DFT results

| Crystal | Symmetry | Case | Theory | Remark | Result |
|---|---|---|---|---|---|
| AlN(10-10) with one NH2 on each surface Al atom and one H on each surface N atom | - | surface N atom (bonded to H and Al, and to Hf of the adsorbate; accepting an H bond from N, donating an H bond to N; level with the adsorbate-free surface's top heavy atom) beside the adsorbed product of the step N-H* + HfCl4 → N-HfCl3* + HCl, 1.08 nm⁻² coverage | r2SCAN+rVV10 | the product may have lower forms | bond length N-H 1.03 Å; bond length N-Al 1.83 Å; bond length N-Hf (to the adsorbate) 1.95 Å; hydrogen-bond length from H to its acceptor (accepted from N) 2.23 Å; hydrogen-bond length from H to its acceptor (donated to N) 2.04 Å |
| Si3N4(0001) (β phase, NH2: 6.0 nm⁻², NH: 6.0 nm⁻²) | - | surface N atom (bonded to 2 H, and to S of the adsorbate; 1.5 Å above the adsorbate-free surface's top heavy atom) beside reacted atomic S (turned into H2NS (with NH2 from the slab, on Si)), 0.67 nm⁻² coverage | r2SCAN+rVV10 | other products may be lower | bond length N-H 1.01 Å; bond length N-S (to the adsorbate) 1.77 Å |
| gaseous disilazane | - | N atom (bonded to H and 2 Si), molecule in isolation | r2SCAN+rVV10 | - | bond length N-H 1.01 Å; bond length N-Si 1.72 Å |
| amorphous SiO2 with 4.1 OH per nm² | - | N atom (in C16H41HfN4; bonded to H, 2 C and Hf; donating an H bond to O) of reacted Hf(NEt2)4 (turned into C16H41HfN4 (with H from the slab, on O)), coverage 0.34 per nm² | r2SCAN+rVV10 | one small patch, and a learned potential made the glass; the surface is metastable, as it has a lower form; other products may be lower | bond length N-H 1.02 Å; bond length N-C 1.49 Å; bond length N-Hf 2.45 Å; hydrogen-bond length from H to its acceptor (donated to O) 2.12 Å; height above the adsorbate-free surface's top heavy atom 2.3 Å |
| (OH + H)/Si(100)-(2×1) (one pair per dimer, all OH on one side of the row) | - | N atom (in C11H24N3Zr; bonded to H, 2 C and Zr) of reacted ZrCp(NMe2)3 (turned into C11H24N3Zr (with H from the slab, on O)), 0.85 nm⁻² coverage | r2SCAN+rVV10 | other products may be lower | bond length N-H 1.02 Å; bond length N-C 1.47 Å; bond length N-Zr 2.51 Å; height above the adsorbate-free surface's top heavy atom 2.2 Å |
| 2H-tungsten diselenide | P6_3/mmc, hexagonal | nitrogen–hydrogen defect pair (N_Se–H_i), C_3v-symmetric center with charge 0, 2H host at measured lattice parameters | HSE06 hybrid DFT | - | bond length N-H (at the defect) 1.014 Å |
| uncovered (111) face of rhodium | - | N atom (bonded to H and 2 C, and to Rh of the surface) of intact adsorbed pyrrole, 1.01 nm⁻² coverage | r2SCAN+rVV10 | - | bond length N-H 1.02 Å; bond length N-C 1.45 Å; bond length N-Rh (to the surface) 2.12 Å; height above the adsorbate-free surface's top heavy atom 2.1 Å |
| clean monoclinic HfO2(-111) surface | - | N atom (in C3H10NSi; bonded to H and Si, and to Hf of the surface) of reacted SiMe3(NHSiMe3) (split into C3H9Si (on O) and C3H10NSi (on Hf)), 0.76 nm⁻² coverage | r2SCAN+rVV10 | other products may be lower | bond length N-H 1.02 Å; bond length N-Si 1.73 Å; bond length N-Hf (to the surface) 2.10 Å; height above the adsorbate-free surface's top heavy atom 0.8 Å |